At the r2SCAN level, Ta3O8 [Pmma] (-0.75% uniaxial strain along [010]) shows a distance from oxygen to the furthest atom in its first coordination sphere of 2.123 angstrom and a ⟨ε⊥⟩ of 0.099 %.